DFT results

compound; symmetry; method; result
Ga3YCa; Cmcm; r²SCAN; ρλ product along the least favorable axis 59.3 ×10⁻¹⁶ Ω m²
Al6Zn2Ba; P4/mmm; r²SCAN; ρλ product along the least favorable axis 29.2 ×10⁻¹⁶ Ω m²
CaAu6Bi2; P3m1; r²SCAN; ρλ product along the least favorable axis 58.2 ×10⁻¹⁶ Ω m²
IrO3; R-3c; r²SCAN; ρλ product along the least favorable axis 16.4 ×10⁻¹⁶ Ω m²
Pt5Pd2Sc; I4/mmm; r²SCAN; ρλ product along the least favorable axis 19.2 ×10⁻¹⁶ Ω m²
HfZr2NbN4; P2/m; r²SCAN; ρλ product along the least favorable axis 10.5 ×10⁻¹⁶ Ω m²
Al2Cu4La; I4/mmm; r²SCAN; ρλ product along the least favorable axis 15.2 ×10⁻¹⁶ Ω m²
Sn3Ir4MgSr2; P-4m2; r²SCAN; ρλ product along the least favorable axis 24.9 ×10⁻¹⁶ Ω m²
Zn2K3O4; C2/c; r²SCAN; "ρλ product along the least favorable axis 88.8 ×10⁻¹⁶ Ω m²; transport spin polarization Pt -100 %"
CuHfLaAs3; P21/m; r²SCAN; ρλ product along the least favorable axis 60.6 ×10⁻¹⁶ Ω m²
Zr2SnGeTe2; P-4m2; r²SCAN; ρλ product along the least favorable axis 241 ×10⁻¹⁶ Ω m²
CuPd3Nb2; P4/mmm; r²SCAN; ρλ product along the least favorable axis 11.3 ×10⁻¹⁶ Ω m²
Sn3In; P-6m2; r²SCAN; ρλ product along the least favorable axis 9.04 ×10⁻¹⁶ Ω m²
Sr2AgSi3; Fddd; r²SCAN; ρλ product along the least favorable axis 178 ×10⁻¹⁶ Ω m²
InPd4Fe; C2/m; r²SCAN; "ρλ product along the least favorable axis 13.6 ×10⁻¹⁶ Ω m²; transport spin polarization Pt 56 %"
Zn15Mg2La2; R-3m; r²SCAN; ρλ product along the least favorable axis 22.7 ×10⁻¹⁶ Ω m²